Calculations on NbVN2 (space group Pmm2) (+0.8% biaxial strain in the (001) plane) with PBE yield a lattice constant a of 2.798 Å, a lattice constant b of 2.890 Å, a lattice constant c of 4.919 Å, a density of 7.173 g/cm³, a mean distance to the nearest neighbour of 2.144 Å and a shortest distance from N to its first shell of neighbours of 2.118 Å. With PBEsol, we obtain for Pd<sub>2</sub>GeSi (space group P2<sub>1</sub>/m) a lattice constant a of 5.667 Å, a lattice constant b of 3.474 Å, a lattice constant c of 6.175 Å, a density of 8.568 g/cm³, a mean distance to the nearest neighbour of 2.451 Å and a β of the conventional cell of 90.09 °. With PBE+D3(BJ), we obtain for CdHgAsF (space group P-6m2) a lattice constant a of 4.449 Å, a lattice constant c of 5.431 Å, a density of 7.257 g/cm³ and a mean distance to the nearest neighbour of 2.569 Å. With PBEsol, we obtain for In7AlP3Sb5 (space group P3m1) (+0.8% biaxial strain in the (0001) plane) a lattice constant a of 4.416 Å, a lattice constant c of 28.79 Å, a density of 5.234 g/cm³, a mean distance to the nearest neighbour of 2.646 Å, a shortest distance from Sb to its first shell of neighbours of 2.756 Å and a longest distance from Sb to its first shell of neighbours of 2.828 Å. Calculations on NbPtTe<sub>4</sub> (space group P2/m) (at 4.5 GPa) with r2SCAN+D3(BJ) yield a lattice constant a of 5.666 Å, a lattice constant b of 3.797 Å, a lattice constant c of 6.904 Å, a density of 8.926 g/cm³, a mean distance to the nearest neighbour of 2.705 Å and a shortest distance from Te to its first shell of neighbours of 2.658 Å. With PBE, we obtain for LaTaP<sub>2</sub>Cl<sub>2</sub> (space group R-3m) a lattice constant a of 4.731 Å, a lattice constant c of 21.59 Å, a density of 5.389 g/cm³ and a mean distance to the nearest neighbour of 2.608 Å. Calculations on w-boron nitride with PBE yield a lattice constant a of 2.553 Å, a lattice constant c of 4.222 Å, a density of 3.458 g/cm³, a mean distance to the nearest neighbour of 1.566 Å, a shortest distance from B to its first shell of neighbours of 1.566 Å and a longest distance from B to its first shell of neighbours of 1.582 Å. Measurements on BN (P63mc) find a = 2.55, c = 4.213 Å (w-BN, 298 K, X-ray structural analysis) and a density of 3.48 g/cm³ (wurtzite, 300 K). Calculations on yttrium tantalate (space group P-4m2) with PBE yield a lattice constant a of 3.592 Å, a lattice constant c of 5.433 Å, a density of 7.910 g/cm³ and a mean distance to the nearest neighbour of 2.105 Å. Experiment gives YTaO4 (phase not stated) a density of 7.5 g/cm³ (Nb-activated phosphor). With PBEsol, we obtain for InGa3P4 (space group P-4m2) a lattice constant a of 3.916 Å, a lattice constant c of 11.13 Å, a density of 4.357 g/cm³ and a mean distance to the nearest neighbour of 2.384 Å. With PBE+U, we obtain for KSc<sub>2</sub>CrF<sub>10</sub> (space group Pmma) a lattice constant a of 7.889 Å, a lattice constant b of 7.589 Å and a lattice constant c of 6.578 Å. With r2SCAN+D3(BJ), we obtain for In2SSe2 (space group P-3m1) (+2% biaxial strain in the (0001) plane) a lattice constant a of 3.983 Å, a lattice constant c of 9.262 Å, a density of 5.477 g/cm³, a mean distance to the nearest neighbour of 2.693 Å, a shortest distance from In to its first shell of neighbours of 2.644 Å and a longest distance from In to its first shell of neighbours of 2.887 Å. Calculations on SnSe2 (space group Ibam) (+1.5% uniaxial strain along [100]) with r2SCAN+D3(BJ) yield a lattice constant a of 6.465 Å, a lattice constant b of 9.200 Å, a lattice constant c of 6.657 Å, a density of 4.641 g/cm³, a mean distance to the nearest neighbour of 2.553 Å and a shortest distance from Se to its first shell of neighbours of 2.553 Å. When unstrained SnSe2 (trigonal, P-3m1) is measured, the density is 6.01 g/cm³. With PBE, we obtain for RbScCuN<sub>2</sub> (space group P-4m2) a lattice constant a of 3.867 Å, a lattice constant c of 6.414 Å, a density of 3.843 g/cm³ and a mean distance to the nearest neighbour of 2.296 Å. Calculations on FeTaO2Se2 (space group P2/m) (-0.75% uniaxial strain along [001]) with PBEsol yield a lattice constant a of 5.650 Å, a lattice constant b of 3.077 Å, a lattice constant c of 5.588 Å, a density of 7.567 g/cm³, a mean distance to the nearest neighbour of 2.165 Å and a shortest distance from Fe to its first shell of neighbours of 2.131 Å. Calculations on Pb<sub>4</sub>SnS<sub>3</sub>Se<sub>2</sub> (space group I4mm) with r2SCAN yield a lattice constant a of 4.263 Å, a lattice constant c of 30.29 Å, a density of 7.249 g/cm³, a mean distance to the nearest neighbour of 2.892 Å, a shortest distance from Sn to its first shell of neighbours of 2.738 Å and a longest distance from Sn to its first shell of neighbours of 3.263 Å. With PBE, we obtain for NaIn (space group Fd-3m) a lattice constant a of 7.466 Å, a density of 4.399 g/cm³ and a mean distance to the nearest neighbour of 3.233 Å. Measurements on it find a = 7.312 Å (NaTl type (B32)) and a density of 4.7 g/cm³ (B32). With PBEsol, we obtain for K<sub>2</sub>S<sub>2</sub>O<sub>4</sub>ClF (space group Pm) (-1% uniaxial strain along [100]) a lattice constant a of 4.906 Å, a lattice constant b of 5.570 Å, a lattice constant c of 7.698 Å, a density of 2.152 g/cm³, a mean distance to the nearest neighbour of 1.893 Å and a shortest distance from Cl to its first shell of neighbours of 2.552 Å. With PBE, we obtain for Ti<sub>2</sub>Fe<sub>12</sub>P<sub>7</sub> (space group P-6) a lattice constant a of 8.786 Å and a lattice constant c of 3.542 Å. Calculations on CoRhAs (space group P-62m) (at 6 GPa) with PBEsol yield a lattice constant a of 6.245 Å, a lattice constant c of 3.466 Å, a density of 10.07 g/cm³, a mean distance to the nearest neighbour of 2.375 Å, a shortest distance from As to its first shell of neighbours of 2.321 Å and a longest distance from As to its first shell of neighbours of 2.588 Å. Calculations on Mo<sub>6</sub>Cr<sub>6</sub>Fe (space group R-3m) with PBE yield a lattice constant a of 4.783 Å and a lattice constant c of 26.58 Å. Calculations on Mo<sub>2</sub>CoNiP<sub>2</sub> (space group P-62m) (at 1.5 GPa) with PBE yield a lattice constant a of 5.797 Å, a lattice constant c of 7.545 Å, a density of 8.427 g/cm³, a mean distance to the nearest neighbour of 2.281 Å, a shortest distance from Ni to its first shell of neighbours of 2.209 Å and a longest distance from Ni to its first shell of neighbours of 2.816 Å. With PBE, we obtain for Lu<sub>3</sub>Co<sub>3</sub>Sb<sub>4</sub> (space group I-43d) a lattice constant a of 9.381 Å. Calculations on BiSc2N3 (space group Immm) with PBE yield a lattice constant a of 3.306 Å, a lattice constant b of 4.805 Å, a lattice constant c of 10.13 Å, a density of 7.032 g/cm³ and a mean distance to the nearest neighbour of 2.257 Å. With PBE+U, we obtain for GdPtPdAs2 (space group P4/nmm) a lattice constant a of 4.447 Å and a lattice constant c of 9.846 Å.